Relaxed structures from a DFT study of N on O's site next to a vacancy of La in LaAlO3 (R-3c)

They can include metastable forms and reference structures, such as a clean host or a free molecule. Learned potentials proposed many of the starting structures, and made any amorphous part.

A periodic cell (Al32La31NO95, charge -3, net moment 1 μB), relaxed in DD-r2SCAN (22.6% exact exchange):
159
Lattice="0 0 -13.0462 0 -12.3347 4.3487 -10.6821 6.1673 4.3487" pbc="T T T"
Al -0.002 0 -13.033
La 0.001 -3.079 -11.957
Al -2.658 -1.534 -10.867
O -0.13 -4.645 -9.754
O -1.245 -2.213 -9.823
O -2.803 -0.032 -9.746
Al -2.672 -7.707 -8.687
Al -0.002 -3.075 -8.7
O -2.54 -6.133 -7.658
O -7.9 3.116 -7.654
La -2.66 -10.784 -7.591
O -1.423 -8.572 -7.586
O -4.097 -8.322 -7.608
La -0.003 -6.176 -7.594
O -4.098 -3.958 -7.571
O -6.755 -3.702 -7.596
O -1.425 -3.71 -7.61
O -5.223 -1.522 -7.645
La -2.68 -1.538 -7.612
O -6.776 0.679 -7.554
O -4.123 0.902 -7.629
O -9.434 5.306 -7.567
O -1.496 0.607 -7.549
Al -5.337 -9.247 -6.521
Al -2.673 -4.639 -6.517
Al -5.339 0.002 -6.52
O -1.312 -10.174 -5.514
O -3.934 -9.942 -5.489
O -0.1 -7.659 -5.503
O -6.583 -5.309 -5.487
O -1.255 -5.29 -5.468
O -9.252 -0.665 -5.483
O -3.915 -0.669 -5.48
La -2.588 -7.764 -5.37
O -5.474 -7.744 -5.388
O -3.917 -5.562 -5.441
O -8.126 -3.113 -5.397
La -5.347 -3.086 -5.439
O -2.814 -3.115 -5.391
O -6.58 -0.92 -5.422
O -1.252 -0.949 -5.429
La -8.012 1.539 -5.442
O -5.473 1.513 -5.391
O -9.255 3.699 -5.435
Al -5.331 -6.171 -4.353
Al -2.675 -1.531 -4.35
Al -2.641 -10.768 -4.33
Al -8.012 -1.541 -4.343
Al -5.338 3.082 -4.349
La -5.313 -9.247 -3.263
O -2.704 -9.227 -3.292
O -6.76 -6.791 -3.267
O -1.443 -6.753 -3.261
O -10.566 -4.593 -3.316
La -8.02 -4.619 -3.262
O -5.216 -4.584 -3.316
La -2.668 -4.631 -3.261
O -9.44 -2.163 -3.297
O -4.103 -2.146 -3.261
O -7.886 0.035 -3.307
La -5.344 0.004 -3.261
O -2.544 0.033 -3.304
O -6.764 2.463 -3.261
O -10.558 4.635 -3.29
La -8.009 4.621 -3.261
O -4.097 -7.007 -3.211
O -6.769 -2.406 -3.218
O -1.435 -2.401 -3.206
O -9.429 2.222 -3.23
O -4.1 2.22 -3.215
Al -0.035 -12.307 -2.161
Al -8.016 -7.705 -2.174
Al -2.635 -7.736 -2.187
Al -5.349 -3.075 -2.172
Al -0.003 -3.095 -2.169
Al -8.012 1.538 -2.174
Al -2.672 1.542 -2.179
Al -10.68 -3.077 -2.13
O -9.196 -3.778 -1.236
La -2.609 -10.741 -1.144
O -3.946 -8.608 -1.074
O -6.595 -8.395 -1.126
O -8.108 -6.207 -1.052
La -5.338 -6.177 -1.087
O -2.804 -6.184 -1.054
O -6.564 -4.016 -1.093
O -1.237 -4.015 -1.08
O -3.907 -3.746 -1.131
La -2.666 -1.538 -1.083
O -3.925 0.613 -1.099
O -9.266 0.655 -1.099
O -6.586 0.87 -1.131
La -10.676 3.075 -1.086
La -5.339 3.082 -1.08
O -1.329 -8.368 -1.019
La -10.675 -6.079 -1.016
La -8.088 -1.569 -1.029
O -5.475 -1.57 -1.042
O -0.123 -1.579 -1.035
O -8.126 3.056 -1.047
O -0.143 -10.885 -0.937
Al -0.007 -9.251 -0.043
Al -8.019 -4.582 -0.013
Al -2.659 -4.631 -0.005
Al -10.677 -0.045 0.014
Al -5.345 -0.001 -0.002
O -2.536 -3.057 1.049
O -7.79 -3.027 1.027
O -10.578 1.586 1.038
O -5.213 1.581 1.033
La -0.002 -12.325 1.088
O -1.42 -9.867 1.124
O -5.223 -7.684 1.057
La -2.663 -7.712 1.072
O -6.748 -5.5 1.117
O -1.432 -5.493 1.136
N -9.416 -5.278 1.088
O -4.087 -5.247 1.087
La -5.34 -3.074 1.09
O -4.084 -0.864 1.123
O -9.352 -0.731 1.119
O -6.733 -0.605 1.107
O -1.429 -0.628 1.074
La -8.03 1.519 1.09
O -6.761 3.773 1.133
O -9.434 4 1.093
Al -5.349 -6.162 2.177
Al -0.002 -6.165 2.165
Al -8.048 -1.556 2.156
O -1.253 -11.479 3.223
O -9.265 -6.875 3.227
O -3.924 -6.835 3.232
La -8.093 -4.588 3.191
O -6.583 -2.214 3.224
La -10.677 -0.099 3.196
O -9.251 2.411 3.214
O -2.81 -9.281 3.309
La 0 -9.251 3.262
O -6.588 -7.096 3.262
O -1.252 -7.084 3.262
O -5.473 -4.654 3.3
La -2.667 -4.632 3.262
O -3.917 -2.467 3.262
O -9.227 -2.409 3.341
O -8.117 -0.022 3.316
La -5.342 0.001 3.262
O -6.591 2.165 3.262
La -8.008 4.619 3.262
Al -8.014 -7.704 4.349
Al -5.355 -3.091 4.345
Al -8.018 1.54 4.348
La -5.346 -6.166 5.435
O -7.892 -6.138 5.394
O -10.56 -1.512 5.413
La -8.025 -1.547 5.418
O -9.439 0.928 5.435
O -9.434 -3.939 5.492
Al -8.011 -4.624 6.511
O -9.259 -5.55 7.611

A periodic cell (Al32La31NO95, charge +2), relaxed in r2SCAN:
159
Lattice="0 0 -13.1111 0 -12.3986 4.3704 -10.7375 6.1993 4.3704" pbc="T T T"
Al 0 -0.047 -13.089
O -1.453 -0.583 -12.007
Al -2.629 -1.441 -10.846
O -0.125 -4.699 -9.875
La -5.343 -0.018 -9.835
O -2.881 0.039 -9.821
O -6.519 2.165 -9.824
O -1.251 -7.186 -9.75
La -2.672 -4.674 -9.746
O -1.329 -2.126 -9.727
Al -7.92 1.656 -8.856
Al -0.006 -3.098 -8.824
O -1.408 -3.8 -7.677
O -5.233 -1.535 -7.693
O -4.181 0.922 -7.691
La -2.667 -10.822 -7.64
O -1.472 -8.655 -7.576
O -2.571 -6.198 -7.647
O -4.086 -3.973 -7.644
O -6.767 -3.771 -7.649
La -8.013 -1.61 -7.634
La -2.658 -1.563 -7.626
O -6.946 0.644 -7.59
O -1.475 0.618 -7.594
O -7.924 3.04 -7.649
Al -5.35 -9.289 -6.567
Al -2.683 -4.651 -6.557
Al -5.383 0.008 -6.556
Al -0.002 -0.004 -6.557
Al -8.123 4.607 -6.589
Al -8.046 -4.643 -6.549
O -9.264 -0.544 -5.61
O -3.893 -9.896 -5.493
La -2.677 -7.755 -5.468
O -5.513 -7.733 -5.488
O -0.086 -7.741 -5.471
O -9.332 -5.479 -5.46
O -1.266 -5.31 -5.46
O -8.177 -3.068 -5.481
La -5.372 -3.096 -5.454
O -2.789 -3.098 -5.456
O -3.924 -0.646 -5.493
La -2.689 1.541 -5.478
O -5.488 1.552 -5.469
La -10.688 6.127 -5.519
O -1.213 -10.218 -5.404
La -8.105 -7.706 -5.398
O -3.95 -5.52 -5.441
O -6.635 -5.282 -5.443
La -10.717 -3.178 -5.424
O -6.593 -0.909 -5.431
O -1.226 -0.919 -5.38
La -8.059 1.635 -5.432
O -9.28 3.821 -5.358
Al -2.686 -10.843 -4.363
Al -5.373 -6.21 -4.375
Al -0.011 -6.202 -4.358
Al -2.682 -1.554 -4.361
Al -8.05 -1.534 -4.388
Al -5.375 3.1 -4.377
La -2.716 -4.668 -3.36
O -9.516 -2.165 -3.36
La -5.352 -9.276 -3.272
La -0.002 -9.338 -3.312
O -4.093 -7.109 -3.29
O -9.394 -6.952 -3.275
O -6.765 -6.898 -3.29
O -1.406 -6.914 -3.307
La -8.069 -4.67 -3.278
O -10.628 -4.615 -3.299
O -4.126 -2.191 -3.297
O -7.951 -0.007 -3.265
La -5.394 0.016 -3.298
O -2.55 0.006 -3.273
O -9.485 2.185 -3.277
O -4.089 2.22 -3.282
O -6.784 2.42 -3.307
La -8.073 4.657 -3.28
O -2.559 -9.328 -3.247
O -5.217 -4.661 -3.229
O -6.81 -2.451 -3.246
La -10.731 0.016 -3.249
O -10.619 4.621 -3.221
O -1.477 -2.525 -3.135
Al -2.69 -7.767 -2.204
Al -10.736 -3.101 -2.186
Al -5.36 -3.088 -2.171
Al -8.057 1.56 -2.189
La -0.004 -6.327 -1.172
O -2.763 -6.151 -1.19
O -9.261 -3.731 -1.155
O -0.076 -1.461 -1.222
La -2.699 -1.401 -1.172
La -10.724 3.105 -1.151
O -0.138 -10.839 -1.104
O -3.951 -8.605 -1.071
O -6.637 -8.427 -1.121
O -1.276 -8.401 -1.085
La -5.472 -6.252 -1.131
O -8.117 -6.187 -1.096
La -8.061 -1.542 -1.115
O -5.512 -1.546 -1.084
O -3.973 0.66 -1.108
O -6.649 0.889 -1.093
O -8.161 3.12 -1.134
La -5.388 3.093 -1.083
O -6.564 -3.998 -1.036
O -3.784 -3.675 -1.04
O -9.336 0.716 -1.026
O -1.087 -3.86 -0.604
Al -2.811 -4.853 0.01
Al -8.053 -4.65 -0.007
Al -5.366 -0.006 0
N -0.987 -3.129 0.451
O -9.507 -5.303 1.035
O -2.116 -3.192 1.048
O -9.491 3.971 0.976
O -1.388 -9.919 1.105
La -2.737 -7.84 1.116
O -5.255 -7.737 1.091
O -1.505 -5.689 1.113
O -6.819 -5.539 1.144
O -4.147 -5.242 1.099
O -7.943 -3.087 1.083
La -5.456 -3.086 1.096
O -4.042 -1.008 1.06
O -9.466 -0.864 1.123
O -6.784 -0.636 1.136
O -5.194 1.516 1.097
La -8.054 1.557 1.057
O -6.813 3.705 1.107
O -10.735 1.523 1.247
Al -2.686 -10.831 2.186
Al -5.381 -6.195 2.206
Al -8.066 -1.55 2.196
Al -10.614 3.175 2.15
Al -0.157 -6.282 2.298
O -9.279 -6.811 3.25
O -3.915 -6.838 3.24
O -3.91 -2.517 3.172
O -9.208 2.446 3.181
O -1.287 -11.505 3.269
O -2.837 -9.306 3.282
O -6.598 -7.093 3.336
La -8.053 -4.658 3.274
O -5.509 -4.654 3.295
O -9.34 -2.43 3.264
O -6.642 -2.205 3.266
O -8.286 0.019 3.407
Al -2.706 -7.768 4.389
Al -8.04 -7.748 4.363
Al -10.727 -3.093 4.359
Al -5.357 -3.113 4.357
O -4.146 -8.387 5.418
O -10.517 -1.412 5.414
La -10.711 -6.165 5.452
O -7.936 -6.212 5.493
La -5.39 -6.2 5.476
O -9.458 -3.959 5.456

A periodic cell (Al32La31NO95, charge +1, net moment 1 μB), relaxed in r2SCAN:
159
Lattice="0 0 -13.1111 0 -12.3986 4.3704 -10.7375 6.1993 4.3704" pbc="T T T"
Al -0.006 -0.014 -13.098
Al -2.673 -1.544 -10.93
O -1.269 -2.247 -9.864
La -0.02 -0.18 -9.885
O -2.583 0.149 -9.896
La -2.685 -4.642 -9.832
O -0.078 -4.636 -9.849
O -1.218 -7.088 -9.726
O -3.93 -2.311 -9.747
O -6.541 2.233 -9.731
Al -2.696 -7.743 -8.727
Al -5.373 -3.093 -8.732
Al -2.815 1.486 -8.6
O -4.243 0.803 -7.778
La 0 -6.131 -7.655
O -1.409 -3.775 -7.679
O -2.572 -6.219 -7.607
O -4.101 -4.005 -7.647
O -5.31 -1.611 -7.556
La -2.719 -1.586 -7.604
O -6.861 0.627 -7.584
O -7.976 3.083 -7.615
O -9.489 5.316 -7.618
O -1.503 -8.723 -7.542
O -1.565 0.588 -7.546
O -0.016 -10.863 -7.329
Al -5.352 -9.286 -6.556
Al -8.056 -4.636 -6.553
Al -2.685 -4.65 -6.548
Al -5.386 -0.001 -6.539
Al -0.1 0.019 -6.508
O -3.755 -9.937 -5.556
O -0.14 -7.711 -5.6
O -5.439 -7.738 -5.47
O -6.641 -5.314 -5.47
O -1.258 -5.29 -5.475
O -8.088 -3.056 -5.513
La -5.368 -3.089 -5.452
O -2.801 -3.075 -5.493
O -9.287 -0.649 -5.485
O -3.896 -0.604 -5.497
La -8.047 1.539 -5.48
O -5.458 1.6 -5.519
La -2.689 -7.686 -5.405
O -3.946 -5.506 -5.418
La -0.001 -3.135 -5.436
O -1.209 -0.935 -5.373
O -6.587 -0.826 -5.352
O -9.32 3.808 -5.421
O -9.326 -5.419 -5.314
Al -0.001 -6.271 -4.356
Al -5.36 -6.199 -4.368
Al -8.024 -1.542 -4.366
Al -2.684 -1.542 -4.36
Al -10.734 3.1 -4.368
O -2.721 -9.353 -3.274
La -5.381 -9.276 -3.255
O -6.808 -6.881 -3.315
O -1.461 -6.845 -3.331
La -7.984 -4.669 -3.328
O -5.287 -4.663 -3.258
La -2.671 -4.658 -3.266
O -9.421 -2.31 -3.344
O -4.136 -2.207 -3.338
La -5.358 0.012 -3.282
O -9.477 2.238 -3.254
O -4.112 2.197 -3.259
O -6.799 2.382 -3.342
La -8.028 4.571 -3.266
O -10.615 4.719 -3.298
O -4.12 -7.077 -3.241
O -6.795 -2.452 -3.248
O -1.469 -2.471 -3.218
O -7.987 -0.029 -3.227
O -2.564 -0.02 -3.223
Al -10.699 -2.943 -2.326
Al -2.626 -7.793 -2.211
Al -8.057 -7.74 -2.18
Al -5.365 -3.085 -2.192
Al -8.051 1.547 -2.186
La -2.627 -10.772 -1.082
O -6.637 -8.373 -1.102
La -5.293 -6.231 -1.112
O -2.764 -6.166 -1.128
O -8.208 -6.119 -1.093
O -6.642 -3.963 -1.083
O -3.928 -3.74 -1.132
La -2.672 -1.565 -1.112
O -5.455 -1.53 -1.1
O -0.055 -1.511 -1.143
O -9.325 0.708 -1.063
O -6.635 0.881 -1.109
O -8.119 3.138 -1.135
O -0.108 -10.914 -1.004
O -3.96 -8.571 -1.036
O -1.328 -8.395 -1.017
O -1.219 -3.956 -0.999
La -8.024 -1.455 -1.01
O -3.937 0.69 -1.044
O -9.474 -3.7 -0.857
Al -0.005 -9.301 -0.067
Al -5.362 -9.3 0.001
Al -2.683 -4.659 0.002
Al -7.886 -4.642 0.027
Al -5.361 0.011 0.004
N -10.353 -4.037 0.167
O -9.672 -4.997 0.882
O -4.172 -5.348 0.995
O -1.412 -0.748 1.021
La -2.732 1.515 1.036
O -9.533 3.982 0.961
La -0.003 -12.382 1.092
O -1.421 -9.984 1.088
La -2.682 -7.748 1.085
La -0.001 -3.152 1.056
O -7.797 -3.13 1.122
La -5.321 -3.063 1.113
O -2.634 -3.131 1.139
O -4.087 -0.851 1.141
O -9.391 -0.803 1.074
O -6.762 -0.684 1.056
O -10.654 1.534 1.122
La -8.078 1.537 1.104
O -5.282 1.55 1.118
O -5.299 -7.786 1.154
O -6.888 -5.614 1.172
O -1.476 -5.553 1.169
O -6.843 3.756 1.165
Al -2.684 -10.84 2.19
Al -5.373 -6.195 2.198
Al -0.004 -6.203 2.183
Al -8.091 -1.579 2.161
Al -10.734 3.098 2.178
O -9.232 -6.762 3.104
O -5.435 -4.586 3.21
La -10.733 -0.108 3.199
O -8.114 0.04 3.239
O -9.252 2.488 3.218
O -1.241 -11.47 3.315
La -5.37 -9.286 3.289
O -2.793 -9.269 3.26
O -3.909 -6.808 3.25
La -8.073 -4.571 3.298
O -6.618 -2.179 3.282
La -5.434 -0.019 3.259
O -6.574 -7.048 3.4
O -9.269 -2.373 3.39
Al -8.054 -7.728 4.362
Al -8.054 1.547 4.371
O -4.164 -8.404 5.384
O -6.8 -3.843 5.385
O -9.524 0.867 5.379
O -8.031 -6.225 5.524
La -5.375 -6.19 5.462
O -9.486 -3.977 5.512
O -10.656 -1.573 5.509
La -8.063 -1.549 5.455
La -10.731 -3.084 7.546
La -8.046 -7.749 7.639

A periodic cell (Al32La31NO95, charge -3, net moment 1 μB), relaxed in r2SCAN:
159
Lattice="0 0 -13.1111 0 -12.3986 4.3704 -10.7375 6.1993 4.3704" pbc="T T T"
Al -0.002 0 -13.097
La 0.001 -3.094 -12.016
Al -2.671 -1.542 -10.921
O -1.245 -2.211 -9.869
O -0.145 -4.668 -9.805
O -2.831 -0.031 -9.795
Al -2.686 -7.747 -8.73
Al -0.002 -3.091 -8.743
O -2.539 -6.166 -7.694
O -5.236 -1.531 -7.681
O -4.148 0.916 -7.667
O -7.926 3.131 -7.691
La -2.673 -10.841 -7.628
O -1.436 -8.628 -7.624
O -4.124 -8.355 -7.647
La -0.003 -6.208 -7.632
O -4.125 -3.991 -7.611
O -6.795 -3.712 -7.634
O -1.438 -3.719 -7.647
La -2.695 -1.547 -7.65
O -1.506 0.604 -7.589
O -6.816 0.67 -7.594
O -9.488 5.321 -7.608
Al -5.365 -9.295 -6.554
Al -5.366 0.002 -6.553
Al -8.057 4.653 -6.556
Al -2.687 -4.663 -6.549
O -1.314 -10.236 -5.541
O -3.948 -9.981 -5.516
O -0.114 -7.698 -5.531
O -3.931 -5.601 -5.468
O -6.611 -5.324 -5.512
O -1.256 -5.305 -5.492
La -5.375 -3.103 -5.465
O -1.253 -0.962 -5.458
O -9.294 -0.657 -5.508
O -3.929 -0.659 -5.506
La -8.053 1.547 -5.469
O -9.297 3.708 -5.462
O -5.517 -7.783 -5.416
La -2.603 -7.803 -5.397
O -8.183 -3.128 -5.425
O -2.843 -3.13 -5.42
O -6.608 -0.935 -5.449
O -5.515 1.522 -5.42
Al -2.655 -10.823 -4.352
Al -5.359 -6.202 -4.374
Al -8.054 -1.549 -4.365
Al -2.689 -1.538 -4.372
Al -5.366 3.098 -4.37
La -5.339 -9.294 -3.28
O -2.706 -9.276 -3.307
O -6.8 -6.816 -3.283
O -1.454 -6.781 -3.277
La -2.682 -4.654 -3.277
O -10.608 -4.618 -3.331
La -8.062 -4.643 -3.277
O -5.229 -4.608 -3.33
O -9.494 -2.165 -3.312
O -4.13 -2.147 -3.277
O -7.913 0.034 -3.322
La -5.372 0.005 -3.277
O -2.544 0.033 -3.319
O -6.804 2.485 -3.277
La -8.051 4.646 -3.277
O -10.6 4.658 -3.304
O -4.124 -7.055 -3.228
O -6.811 -2.431 -3.235
O -1.449 -2.425 -3.224
O -9.484 2.222 -3.249
O -4.127 2.219 -3.232
Al -0.032 -12.369 -2.174
Al -2.649 -7.776 -2.198
Al -5.377 -3.091 -2.182
Al -0.003 -3.11 -2.18
Al -8.054 1.546 -2.185
Al -2.686 1.55 -2.19
Al -10.736 -3.093 -2.141
O -9.24 -3.787 -1.239
La -2.623 -10.798 -1.15
O -3.96 -8.662 -1.078
O -6.623 -8.426 -1.13
O -8.163 -6.238 -1.06
La -5.366 -6.209 -1.093
O -2.832 -6.215 -1.062
O -6.595 -4.046 -1.097
O -1.238 -4.046 -1.086
O -3.922 -3.753 -1.135
La -2.679 -1.546 -1.089
O -9.309 0.648 -1.105
O -3.94 0.606 -1.105
O -6.615 0.887 -1.135
La -10.731 3.092 -1.092
O -8.183 3.072 -1.054
La -5.367 3.097 -1.086
O -1.33 -8.4 -1.024
La -10.728 -6.11 -1.018
La -8.129 -1.578 -1.034
O -5.519 -1.577 -1.048
O -0.138 -1.586 -1.042
O -0.154 -10.939 -0.946
Al -0.007 -9.298 -0.043
Al -2.672 -4.654 -0.005
Al -8.064 -4.608 -0.01
Al -10.733 -0.045 0.014
Al -5.373 -0.002 -0.002
O -7.824 -3.044 1.035
O -10.62 1.593 1.044
O -5.226 1.588 1.039
La -0.002 -12.388 1.093
O -1.432 -9.909 1.128
La -2.676 -7.751 1.077
O -5.236 -7.725 1.065
O -6.788 -5.54 1.12
O -1.445 -5.534 1.14
N -9.466 -5.303 1.093
O -4.114 -5.264 1.092
La -5.367 -3.09 1.095
O -2.535 -3.074 1.057
O -4.11 -0.881 1.127
O -9.406 -0.745 1.123
O -6.773 -0.6 1.113
O -1.442 -0.621 1.079
La -8.073 1.526 1.096
O -6.803 3.779 1.137
O -9.489 4.03 1.099
Al -5.376 -6.194 2.189
Al -0.002 -6.197 2.176
Al -8.091 -1.563 2.168
O -1.253 -11.526 3.241
O -9.308 -6.899 3.246
O -3.939 -6.858 3.25
La -8.137 -4.614 3.204
O -6.612 -2.213 3.241
La -10.732 -0.098 3.212
O -9.293 2.436 3.232
O -2.838 -9.328 3.324
La 0 -9.3 3.278
O -6.617 -7.143 3.278
O -1.252 -7.131 3.278
O -5.517 -4.677 3.315
La -2.681 -4.657 3.278
O -3.932 -2.49 3.278
O -8.173 -0.022 3.332
La -5.369 0 3.278
O -6.619 2.165 3.278
La -8.05 4.643 3.278
O -9.27 -2.43 3.357
Al -8.055 -7.745 4.371
Al -5.383 -3.108 4.366
Al -8.059 1.548 4.37
O -7.918 -6.172 5.424
La -8.067 -1.556 5.444
O -10.601 -1.521 5.441
La -5.375 -6.198 5.462
O -9.489 -3.972 5.517
O -9.494 0.943 5.462
Al -8.053 -4.649 6.543
O -9.301 -5.588 7.649
